Computed values

* Ga3PAs2 in Imm2: WC conduction-band effective mass 0.05 mₑ
* MgCdSeTe in Pmm2: LDA conduction-band effective mass 0.11 mₑ
* Rb3VSe4 in I-42m: PBE conduction-band effective mass 1.70 mₑ
* Sr2InNbO6 in Fm-3m: mBJ (remark: doubtful) conduction-band effective mass 2.65 mₑ
* Li2TeO3 in Cc: LDA conduction-band effective mass 0.91 mₑ
* KLaTi2O6 in P4/mmm, fixed KLaHf2O6 cell: PBE (remark: doubtful) conduction-band effective mass 0.75 mₑ
* KScSn2O6 in Amm2, fixed KScTi2O6 cell: PBE conduction-band effective mass 0.27 mₑ
* Si2GeN4 in P2_1/m, under uniaxial strain of -1% in the [100] direction: PBE conduction-band effective mass 0.50 mₑ
* BiSbTe3, nanosheet: PBE+D3 conduction-band effective mass 0.10 mₑ
* SrCaTi2O6 in P4/mmm, fixed SrCaHf2O6 cell: rSCAN (remark: doubtful) conduction-band effective mass 0.70 mₑ
* beta-quartz SiO2, under biaxial strain of +1% in the (11-20) plane: r2SCAN conduction-band effective mass 0.52 mₑ [observed: SiO2 (amorphous): electron mass = 0.5 m_e (film, tunnelling effective mass, thermally grown thin oxide, Fowler-Nordheim tunnelling)]
* SrSnBr4 in P4/nmm: rVV10 conduction-band effective mass 0.52 mₑ